Calculated properties

| Crystal | Space group | Method | Result |
|---|---|---|---|
| K$_{2}$SnP$_{2}$O$_{7}$ | P2$_{1}$/c, No. 14 | r2SCAN | field gradient Vzz (Sn) -24.0 ×10²¹ V/m²; field gradient's asymmetry (Sn) 0.02 |
| Mn$_{7}$GeN$_{2}$ | P4/mmm, No. 123 | r2SCAN | field gradient Vzz (Ge) 5.78 ×10²¹ V/m²; field gradient's asymmetry (Ge) 0.00; quadrupole coupling size (Ge) 27.4 MHz; highest NQR line (Ge) 4.56 MHz; field gradient Vzz (N) -0.32 ×10²¹ V/m²; field gradient's asymmetry (N) 0.00 |
| Ag$_{2}$ZnGa intermetallic | P4/mmm, No. 123 | r2SCAN | field gradient Vzz (Ag) -1.11 ×10²¹ V/m²; field gradient's asymmetry (Ag) 0.00; field gradient Vzz (Zn) 1.26 ×10²¹ V/m²; field gradient's asymmetry (Zn) 0.00; quadrupole coupling size (Zn) 3.71 MHz; highest NQR line (Zn) 1.11 MHz |
| ZrRhIrGa intermetallic | I$\bar{4}$m2, No. 119 | r2SCAN | field gradient Vzz (Zr) -1.13 ×10²¹ V/m²; field gradient's asymmetry (Zr) 0.00; quadrupole coupling size (Zr) 4.79 MHz; highest NQR line (Zr) 1.44 MHz; field gradient Vzz (Rh) 2.86 ×10²¹ V/m²; field gradient's asymmetry (Rh) 0.00 |
| EuAg$_{3}$P$_{2}$S$_{8}$ | C2/c, No. 15 | r2SCAN | field gradient Vzz (P) 0.96 ×10²¹ V/m²; field gradient's asymmetry (P) 0.77 |
| Cu$_{2}$InF$_{6}$ (copper indium fluoride) | Pnnm, No. 58 | r²SCAN+U | field gradient Vzz (Cu) -9.37 ×10²¹ V/m²; field gradient's asymmetry (Cu) 0.10; quadrupole coupling size (Cu) 49.8 MHz; highest NQR line (Cu) 25.0 MHz; field gradient Vzz (In) 6.51 ×10²¹ V/m²; field gradient's asymmetry (In) 0.28 |
| Y$_{3}$ScIn$_{4}$ intermetallic | P4/mmm, No. 123 | r2SCAN | field gradient Vzz (Sc) 0.30 ×10²¹ V/m²; field gradient's asymmetry (Sc) 0.00; quadrupole coupling size (Sc) 1.60 MHz; highest NQR line (Sc) 0.343 MHz |
| Cs3CaPb2Cl9 | P-3m1 | r²SCAN+rVV10 | field gradient Vzz (Ca) 0.041 ×10²¹ V/m²; field gradient's asymmetry (Ca) 0.00; quadrupole coupling size (Ca) 0.040 MHz; highest NQR line (Ca) 0.009 MHz; field gradient Vzz (Pb) -0.24 ×10²¹ V/m²; field gradient's asymmetry (Pb) 0.00 |
| C14H14B2N2O12Pt | P-1 | r²SCAN+rVV10 | field gradient Vzz (N) 1.67 ×10²¹ V/m²; field gradient's asymmetry (N) 0.47; quadrupole coupling size (N) 0.825 MHz; highest NQR line (N) 0.717 MHz; field gradient Vzz (B) 2.96 ×10²¹ V/m²; field gradient's asymmetry (B) 0.29 |
| CaRuB$_{4}$ (calcium ruthenium boride) | Pbam, No. 55 | r2SCAN | field gradient Vzz (Ca) -0.91 ×10²¹ V/m²; field gradient's asymmetry (Ca) 0.85; quadrupole coupling size (Ca) 0.894 MHz; highest NQR line (Ca) 0.177 MHz; field gradient Vzz (Ru) -1.99 ×10²¹ V/m²; field gradient's asymmetry (Ru) 0.92 |
| FeAgZn$_{2}$ intermetallic | R$\bar{3}$m, No. 166 | r2SCAN | field gradient Vzz (Fe) 1.39 ×10²¹ V/m²; field gradient's asymmetry (Fe) 0.00; field gradient Vzz (Ag) 5.09 ×10²¹ V/m²; field gradient's asymmetry (Ag) 0.00; field gradient Vzz (Zn) -2.97 ×10²¹ V/m²; field gradient's asymmetry (Zn) 0.00 |
| FeAs$_{2}$O$_{4}$ | P4$_{2}$/mbc, No. 135 | r²SCAN+U | field gradient Vzz (Fe) 15.9 ×10²¹ V/m²; field gradient's asymmetry (Fe) 0.36; field gradient Vzz (As) -28.2 ×10²¹ V/m²; field gradient's asymmetry (As) 0.17; quadrupole coupling size (As) 212 MHz; highest NQR line (As) 107 MHz |
| fluckite CaMn(HAsO$_{4}$)$_{2}$·2H$_{2}$O | - | r²SCAN+U+rVV10 | field gradient Vzz (Ca) 2.52 ×10²¹ V/m²; field gradient's asymmetry (Ca) 0.85; quadrupole coupling size (Ca) 2.49 MHz; highest NQR line (Ca) 0.492 MHz; field gradient Vzz (Mn) 2.72 ×10²¹ V/m²; field gradient's asymmetry (Mn) 0.15 |
| ordered LiBr$_{0.75}$Cl$_{0.25}$ | Pmn2$_{1}$, No. 31 | r2SCAN | field gradient Vzz (Cl) -0.25 ×10²¹ V/m²; field gradient's asymmetry (Cl) 0.64; quadrupole coupling size (Cl) 0.496 MHz; highest NQR line (Cl) 0.264 MHz |
| CaLa$_{2}$In$_{3}$ intermetallic | P$\bar{3}$m1, No. 164 | r2SCAN | field gradient Vzz (Ca) 0.31 ×10²¹ V/m²; field gradient's asymmetry (Ca) 0.00; quadrupole coupling size (Ca) 0.303 MHz; highest NQR line (Ca) 0.065 MHz |
| Ba$_{2}$Pd$_{6}$InAs (barium palladium indium arsenide) | R$\bar{3}$m, No. 166 | r2SCAN | field gradient Vzz (Ba) -2.65 ×10²¹ V/m²; field gradient's asymmetry (Ba) 0.00; quadrupole coupling size (Ba) 15.1 MHz; highest NQR line (Ba) 7.56 MHz; field gradient Vzz (In) -28.4 ×10²¹ V/m²; field gradient's asymmetry (In) 0.00 |
| Ti4RhPd3 | P4/mmm | r2SCAN | field gradient Vzz (Rh) 5.93 ×10²¹ V/m²; field gradient's asymmetry (Rh) 0.00 |
| Ti$_{3}$Te$_{4}$ (titanium telluride) | P6$_{3}$/m, No. 176 | r²SCAN+rVV10 | field gradient Vzz (Ti) -2.13 ×10²¹ V/m²; field gradient's asymmetry (Ti) 0.12; quadrupole coupling size (Ti) 12.7 MHz; highest NQR line (Ti) 2.72 MHz |
| MnPt3 | I4/mmm | r2SCAN | field gradient Vzz (Mn) -0.11 ×10²¹ V/m²; field gradient's asymmetry (Mn) 0.00; quadrupole coupling size (Mn) 0.841 MHz; highest NQR line (Mn) 0.252 MHz |
| La$_{2}$Rh$_{5}$SnB$_{2}$ (lanthanum rhodium tin boride) | P4/mbm, No. 127 | r2SCAN | field gradient Vzz (La) 27.5 ×10²¹ V/m²; field gradient's asymmetry (La) 0.24; quadrupole coupling size (La) 137 MHz; highest NQR line (La) 29.1 MHz; field gradient Vzz (Sn) 16.4 ×10²¹ V/m²; field gradient's asymmetry (Sn) 0.00 |
| Rb$_{5}$AuO$_{2}$ (rubidium gold oxide) | Cmcm, No. 63 | r²SCAN+rVV10 | field gradient Vzz (O) -1.25 ×10²¹ V/m²; field gradient's asymmetry (O) 0.49; quadrupole coupling size (O) 0.775 MHz; highest NQR line (O) 0.223 MHz |
| VFe$_{14}$Ga intermetallic | Cmmm, No. 65 | r2SCAN | field gradient Vzz (V) 2.97 ×10²¹ V/m²; field gradient's asymmetry (V) 0.47; quadrupole coupling size (V) 3.74 MHz; highest NQR line (V) 0.783 MHz; field gradient Vzz (Ga) 0.91 ×10²¹ V/m²; field gradient's asymmetry (Ga) 0.84 |
| Ti$_{3}$CuIn intermetallic | C2/m, No. 12 | r2SCAN | field gradient Vzz (Cu) -2.13 ×10²¹ V/m²; field gradient's asymmetry (Cu) 0.60; quadrupole coupling size (Cu) 11.3 MHz; highest NQR line (Cu) 5.99 MHz; field gradient Vzz (In) 11.8 ×10²¹ V/m²; field gradient's asymmetry (In) 0.64 |
| La$_{2}$Au$_{3}$Zn$_{4}$Ge (lanthanum gold zinc germanide) | P$\bar{4}$m2, No. 115 | r2SCAN | field gradient Vzz (La) 5.33 ×10²¹ V/m²; field gradient's asymmetry (La) 0.60; quadrupole coupling size (La) 26.5 MHz; highest NQR line (La) 5.47 MHz; field gradient Vzz (Ge) -12.0 ×10²¹ V/m²; field gradient's asymmetry (Ge) 0.00 |